First-principles data

non-crystalline Al₀.₅₃Si₀.₂₈Li₀.₁₁Sr₀.₀₈O₁.₄₉ by r2SCAN+rVV10 (remark: a learned potential made the glass) -> harmonic vibrational heat capacity per unit mass at 100 K 0.258 J g⁻¹ K⁻¹, harmonic vibrational heat capacity per unit mass at 150 K 0.414 J g⁻¹ K⁻¹, harmonic vibrational heat capacity per unit mass at 200 K 0.548 J g⁻¹ K⁻¹, harmonic vibrational heat capacity per unit mass at 250 K 0.657 J g⁻¹ K⁻¹, harmonic vibrational heat capacity per unit mass at 300 K 0.746 J g⁻¹ K⁻¹, harmonic vibrational heat capacity per unit mass at 400 K 0.873 J g⁻¹ K⁻¹
amorphous Hf93Si7 oxide by r2SCAN+rVV10 (remark: a learned potential made the glass) -> harmonic vibrational heat capacity per unit mass at 100 K 0.119 J g⁻¹ K⁻¹, harmonic vibrational heat capacity per unit mass at 150 K 0.175 J g⁻¹ K⁻¹, harmonic vibrational heat capacity per unit mass at 200 K 0.220 J g⁻¹ K⁻¹, harmonic vibrational heat capacity per unit mass at 250 K 0.254 J g⁻¹ K⁻¹, harmonic vibrational heat capacity per unit mass at 300 K 0.279 J g⁻¹ K⁻¹, harmonic vibrational heat capacity per unit mass at 400 K 0.312 J g⁻¹ K⁻¹
non-crystalline Sn₀.₄₇Zn₀.₃Zr₀.₂₃O₁.₇ by r2SCAN+rVV10 (remark: a learned potential made the glass) -> harmonic vibrational heat capacity per unit mass at 500 K 0.490 J g⁻¹ K⁻¹, harmonic vibrational heat capacity per unit mass at 600 K 0.505 J g⁻¹ K⁻¹
a-Ni₃₄P₁₇Ti₂₄Zr₂₅ by r²SCAN (remark: a learned potential made the glass) -> harmonic vibrational heat capacity per unit mass at 500 K 0.406 J g⁻¹ K⁻¹, harmonic vibrational heat capacity per unit mass at 600 K 0.410 J g⁻¹ K⁻¹
non-crystalline Ge₃₄Sb₁₅Te₅₁ by r2SCAN+rVV10 (remark: a learned potential made the glass) -> harmonic vibrational heat capacity per unit mass at 500 K 0.228 J g⁻¹ K⁻¹, harmonic vibrational heat capacity per unit mass at 600 K 0.229 J g⁻¹ K⁻¹
non-crystalline Ta₀.₄₈Hf₀.₄Si₀.₁₂O₂.₂₄ by r2SCAN+rVV10 (remark: a learned potential made the glass) -> harmonic vibrational heat capacity per unit mass at 500 K 0.357 J g⁻¹ K⁻¹, harmonic vibrational heat capacity per unit mass at 600 K 0.371 J g⁻¹ K⁻¹
amorphous Fe67Co18Nb8B7 by r²SCAN (remark: a learned potential made the glass; some cells are partly ordered) -> harmonic vibrational heat capacity per unit mass at 100 K 0.227 J g⁻¹ K⁻¹, harmonic vibrational heat capacity per unit mass at 150 K 0.312 J g⁻¹ K⁻¹, harmonic vibrational heat capacity per unit mass at 200 K 0.358 J g⁻¹ K⁻¹, harmonic vibrational heat capacity per unit mass at 250 K 0.384 J g⁻¹ K⁻¹, harmonic vibrational heat capacity per unit mass at 300 K 0.400 J g⁻¹ K⁻¹, harmonic vibrational heat capacity per unit mass at 400 K 0.418 J g⁻¹ K⁻¹
non-crystalline Ga₁₉Se₁₉Si₁₁Te₅₁ by r2SCAN+rVV10 (remark: a learned potential made the glass) -> harmonic vibrational heat capacity per unit mass at 500 K 0.253 J g⁻¹ K⁻¹, harmonic vibrational heat capacity per unit mass at 600 K 0.255 J g⁻¹ K⁻¹
a-B₁₅Fe₈₀Zr₅ by r²SCAN (remark: a learned potential made the glass) -> harmonic vibrational heat capacity per unit mass at 100 K 0.230 J g⁻¹ K⁻¹, harmonic vibrational heat capacity per unit mass at 150 K 0.323 J g⁻¹ K⁻¹, harmonic vibrational heat capacity per unit mass at 200 K 0.377 J g⁻¹ K⁻¹, harmonic vibrational heat capacity per unit mass at 250 K 0.410 J g⁻¹ K⁻¹, harmonic vibrational heat capacity per unit mass at 300 K 0.432 J g⁻¹ K⁻¹, harmonic vibrational heat capacity per unit mass at 400 K 0.456 J g⁻¹ K⁻¹
non-crystalline N₃₆W₆₄ by r²SCAN (remark: a learned potential made the glass) -> harmonic vibrational heat capacity per unit mass at 100 K 0.0969 J g⁻¹ K⁻¹, harmonic vibrational heat capacity per unit mass at 150 K 0.125 J g⁻¹ K⁻¹, harmonic vibrational heat capacity per unit mass at 200 K 0.144 J g⁻¹ K⁻¹, harmonic vibrational heat capacity per unit mass at 250 K 0.158 J g⁻¹ K⁻¹, harmonic vibrational heat capacity per unit mass at 300 K 0.168 J g⁻¹ K⁻¹, harmonic vibrational heat capacity per unit mass at 400 K 0.180 J g⁻¹ K⁻¹
non-crystalline Hf₀.₆₃Si₀.₂₇Ta₀.₁O₂.₀₅ by r2SCAN+rVV10 (remark: a learned potential made the glass) -> harmonic vibrational heat capacity per unit mass at 500 K 0.383 J g⁻¹ K⁻¹, harmonic vibrational heat capacity per unit mass at 600 K 0.399 J g⁻¹ K⁻¹
non-crystalline Si₀.₈₈P₀.₁₂O₂.₀₆ by r2SCAN+rVV10 (remark: a learned potential made the glass) -> harmonic vibrational heat capacity per unit mass at 100 K 0.261 J g⁻¹ K⁻¹, harmonic vibrational heat capacity per unit mass at 150 K 0.410 J g⁻¹ K⁻¹, harmonic vibrational heat capacity per unit mass at 200 K 0.535 J g⁻¹ K⁻¹, harmonic vibrational heat capacity per unit mass at 250 K 0.641 J g⁻¹ K⁻¹, harmonic vibrational heat capacity per unit mass at 300 K 0.731 J g⁻¹ K⁻¹, harmonic vibrational heat capacity per unit mass at 400 K 0.870 J g⁻¹ K⁻¹
non-crystalline Ag₁₄In₁₈Te₆₈ by r2SCAN+rVV10 (remark: a learned potential made the glass) -> harmonic vibrational heat capacity per unit mass at 100 K 0.172 J g⁻¹ K⁻¹, harmonic vibrational heat capacity per unit mass at 150 K 0.188 J g⁻¹ K⁻¹, harmonic vibrational heat capacity per unit mass at 200 K 0.195 J g⁻¹ K⁻¹, harmonic vibrational heat capacity per unit mass at 250 K 0.198 J g⁻¹ K⁻¹, harmonic vibrational heat capacity per unit mass at 300 K 0.199 J g⁻¹ K⁻¹, harmonic vibrational heat capacity per unit mass at 400 K 0.201 J g⁻¹ K⁻¹
non-crystalline La₀.₆₉Hf₀.₂₆Zr₀.₀₅O₁.₆₅₅ by r2SCAN+rVV10 (remark: a learned potential made the glass) -> harmonic vibrational heat capacity per unit mass at 500 K 0.354 J g⁻¹ K⁻¹, harmonic vibrational heat capacity per unit mass at 600 K 0.362 J g⁻¹ K⁻¹
a-Ni₀.₈P₀.₂ by r²SCAN (remark: a learned potential made the glass) -> harmonic vibrational heat capacity per unit mass at 100 K 0.239 J g⁻¹ K⁻¹, harmonic vibrational heat capacity per unit mass at 150 K 0.328 J g⁻¹ K⁻¹, harmonic vibrational heat capacity per unit mass at 200 K 0.377 J g⁻¹ K⁻¹, harmonic vibrational heat capacity per unit mass at 250 K 0.405 J g⁻¹ K⁻¹, harmonic vibrational heat capacity per unit mass at 300 K 0.423 J g⁻¹ K⁻¹, harmonic vibrational heat capacity per unit mass at 400 K 0.442 J g⁻¹ K⁻¹
non-crystalline Si₀.₆₇La₀.₂Al₀.₁₃O₁.₈₃₅ by r2SCAN+rVV10 (remark: a learned potential made the glass) -> harmonic vibrational heat capacity per unit mass at 100 K 0.226 J g⁻¹ K⁻¹, harmonic vibrational heat capacity per unit mass at 150 K 0.339 J g⁻¹ K⁻¹, harmonic vibrational heat capacity per unit mass at 200 K 0.431 J g⁻¹ K⁻¹, harmonic vibrational heat capacity per unit mass at 250 K 0.507 J g⁻¹ K⁻¹, harmonic vibrational heat capacity per unit mass at 300 K 0.569 J g⁻¹ K⁻¹, harmonic vibrational heat capacity per unit mass at 400 K 0.662 J g⁻¹ K⁻¹
non-crystalline Si₀.₅₃Ba₀.₃₁B₀.₁₆OxNy (N/(N+O) = 0.38) by r2SCAN+rVV10 (remark: a learned potential made the glass) -> harmonic vibrational heat capacity per unit mass at 500 K 0.592 J g⁻¹ K⁻¹, harmonic vibrational heat capacity per unit mass at 600 K 0.626 J g⁻¹ K⁻¹
non-crystalline Al₀.₆La₀.₂₄Ca₀.₁₆O₁.₄₂ by r2SCAN+rVV10 (remark: a learned potential made the glass) -> harmonic vibrational heat capacity per unit mass at 500 K 0.666 J g⁻¹ K⁻¹, harmonic vibrational heat capacity per unit mass at 600 K 0.693 J g⁻¹ K⁻¹
amorphous Si40Al31Hf29 oxynitride with 10% N by r2SCAN+rVV10 (remark: a learned potential made the glass) -> harmonic vibrational heat capacity per unit mass at 100 K 0.165 J g⁻¹ K⁻¹, harmonic vibrational heat capacity per unit mass at 150 K 0.258 J g⁻¹ K⁻¹, harmonic vibrational heat capacity per unit mass at 200 K 0.337 J g⁻¹ K⁻¹, harmonic vibrational heat capacity per unit mass at 250 K 0.401 J g⁻¹ K⁻¹, harmonic vibrational heat capacity per unit mass at 300 K 0.453 J g⁻¹ K⁻¹, harmonic vibrational heat capacity per unit mass at 400 K 0.527 J g⁻¹ K⁻¹
amorphous Si56H44 at 1.948 g/cm³ by r2SCAN+rVV10 (remark: a learned potential made the glass) -> harmonic vibrational heat capacity per unit mass at 100 K 0.340 J g⁻¹ K⁻¹, harmonic vibrational heat capacity per unit mass at 150 K 0.525 J g⁻¹ K⁻¹, harmonic vibrational heat capacity per unit mass at 200 K 0.689 J g⁻¹ K⁻¹, harmonic vibrational heat capacity per unit mass at 250 K 0.820 J g⁻¹ K⁻¹, harmonic vibrational heat capacity per unit mass at 300 K 0.922 J g⁻¹ K⁻¹, harmonic vibrational heat capacity per unit mass at 400 K 1.06 J g⁻¹ K⁻¹
non-crystalline In₀.₅Ga₀.₃Ge₀.₂O₁.₆ by r2SCAN+rVV10 (remark: a learned potential made the glass) -> harmonic vibrational heat capacity per unit mass at 100 K 0.181 J g⁻¹ K⁻¹, harmonic vibrational heat capacity per unit mass at 150 K 0.265 J g⁻¹ K⁻¹, harmonic vibrational heat capacity per unit mass at 200 K 0.330 J g⁻¹ K⁻¹, harmonic vibrational heat capacity per unit mass at 250 K 0.378 J g⁻¹ K⁻¹, harmonic vibrational heat capacity per unit mass at 300 K 0.415 J g⁻¹ K⁻¹, harmonic vibrational heat capacity per unit mass at 400 K 0.461 J g⁻¹ K⁻¹
amorphous Zn75Sn20In5 oxide by r2SCAN+rVV10 (remark: a learned potential made the glass) -> harmonic vibrational heat capacity per unit mass at 100 K 0.209 J g⁻¹ K⁻¹, harmonic vibrational heat capacity per unit mass at 150 K 0.299 J g⁻¹ K⁻¹, harmonic vibrational heat capacity per unit mass at 200 K 0.366 J g⁻¹ K⁻¹, harmonic vibrational heat capacity per unit mass at 250 K 0.415 J g⁻¹ K⁻¹, harmonic vibrational heat capacity per unit mass at 300 K 0.450 J g⁻¹ K⁻¹, harmonic vibrational heat capacity per unit mass at 400 K 0.492 J g⁻¹ K⁻¹
non-crystalline Sn₀.₅₁Ga₀.₂₇Si₀.₁₂Zn₀.₁O₁.₇₆₅ by r2SCAN+rVV10 (remark: a learned potential made the glass) -> harmonic vibrational heat capacity per unit mass at 500 K 0.514 J g⁻¹ K⁻¹, harmonic vibrational heat capacity per unit mass at 600 K 0.534 J g⁻¹ K⁻¹
non-crystalline Hf₀.₅Ta₀.₅O₂.₂₅ by r2SCAN+rVV10 (remark: a learned potential made the glass) -> harmonic vibrational heat capacity per unit mass at 100 K 0.119 J g⁻¹ K⁻¹, harmonic vibrational heat capacity per unit mass at 150 K 0.176 J g⁻¹ K⁻¹, harmonic vibrational heat capacity per unit mass at 200 K 0.220 J g⁻¹ K⁻¹, harmonic vibrational heat capacity per unit mass at 250 K 0.254 J g⁻¹ K⁻¹, harmonic vibrational heat capacity per unit mass at 300 K 0.279 J g⁻¹ K⁻¹, harmonic vibrational heat capacity per unit mass at 400 K 0.313 J g⁻¹ K⁻¹
non-crystalline As₁₄Se₅₉Te₂₇ by r2SCAN+rVV10 (remark: a learned potential made the glass) -> harmonic vibrational heat capacity per unit mass at 500 K 0.268 J g⁻¹ K⁻¹, harmonic vibrational heat capacity per unit mass at 600 K 0.270 J g⁻¹ K⁻¹
amorphous Si at 2.332 g/cm³ by r2SCAN+rVV10 (remark: a learned potential made the glass) -> harmonic vibrational heat capacity per unit mass at 500 K 0.819 J g⁻¹ K⁻¹, harmonic vibrational heat capacity per unit mass at 600 K 0.839 J g⁻¹ K⁻¹
non-crystalline Al₀.₃₈Hf₀.₃₂Sc₀.₁₆Ta₀.₁₄O₁.₈ by r2SCAN+rVV10 (remark: a learned potential made the glass) -> harmonic vibrational heat capacity per unit mass at 100 K 0.143 J g⁻¹ K⁻¹, harmonic vibrational heat capacity per unit mass at 150 K 0.225 J g⁻¹ K⁻¹, harmonic vibrational heat capacity per unit mass at 200 K 0.293 J g⁻¹ K⁻¹, harmonic vibrational heat capacity per unit mass at 250 K 0.346 J g⁻¹ K⁻¹, harmonic vibrational heat capacity per unit mass at 300 K 0.386 J g⁻¹ K⁻¹, harmonic vibrational heat capacity per unit mass at 400 K 0.439 J g⁻¹ K⁻¹
non-crystalline In₀.₅Sn₀.₂₉Al₀.₂₁O₁.₆₄₅ by r2SCAN+rVV10 (remark: a learned potential made the glass) -> harmonic vibrational heat capacity per unit mass at 500 K 0.474 J g⁻¹ K⁻¹, harmonic vibrational heat capacity per unit mass at 600 K 0.491 J g⁻¹ K⁻¹
non-crystalline Se₉₁Si₉ by r2SCAN+rVV10 (remark: a learned potential made the glass) -> harmonic vibrational heat capacity per unit mass at 500 K 0.327 J g⁻¹ K⁻¹, harmonic vibrational heat capacity per unit mass at 600 K 0.330 J g⁻¹ K⁻¹
non-crystalline Zn₀.₂₉Sn₀.₂₈Zr₀.₂₂Al₀.₂₁O₁.₆₀₅ by r2SCAN+rVV10 (remark: a learned potential made the glass) -> harmonic vibrational heat capacity per unit mass at 100 K 0.188 J g⁻¹ K⁻¹, harmonic vibrational heat capacity per unit mass at 150 K 0.286 J g⁻¹ K⁻¹, harmonic vibrational heat capacity per unit mass at 200 K 0.364 J g⁻¹ K⁻¹, harmonic vibrational heat capacity per unit mass at 250 K 0.423 J g⁻¹ K⁻¹, harmonic vibrational heat capacity per unit mass at 300 K 0.467 J g⁻¹ K⁻¹, harmonic vibrational heat capacity per unit mass at 400 K 0.524 J g⁻¹ K⁻¹
non-crystalline La₀.₅₃Si₀.₃Ta₀.₁₇O₁.₈₂ by r2SCAN+rVV10 (remark: a learned potential made the glass) -> harmonic vibrational heat capacity per unit mass at 100 K 0.171 J g⁻¹ K⁻¹, harmonic vibrational heat capacity per unit mass at 150 K 0.243 J g⁻¹ K⁻¹, harmonic vibrational heat capacity per unit mass at 200 K 0.296 J g⁻¹ K⁻¹, harmonic vibrational heat capacity per unit mass at 250 K 0.337 J g⁻¹ K⁻¹, harmonic vibrational heat capacity per unit mass at 300 K 0.367 J g⁻¹ K⁻¹, harmonic vibrational heat capacity per unit mass at 400 K 0.409 J g⁻¹ K⁻¹
non-crystalline Si₀.₆₁B₀.₃₂Zn₀.₀₇O₁.₇₇ by r2SCAN+rVV10 (remark: a learned potential made the glass) -> harmonic vibrational heat capacity per unit mass at 100 K 0.284 J g⁻¹ K⁻¹, harmonic vibrational heat capacity per unit mass at 150 K 0.425 J g⁻¹ K⁻¹, harmonic vibrational heat capacity per unit mass at 200 K 0.546 J g⁻¹ K⁻¹, harmonic vibrational heat capacity per unit mass at 250 K 0.651 J g⁻¹ K⁻¹, harmonic vibrational heat capacity per unit mass at 300 K 0.741 J g⁻¹ K⁻¹, harmonic vibrational heat capacity per unit mass at 400 K 0.884 J g⁻¹ K⁻¹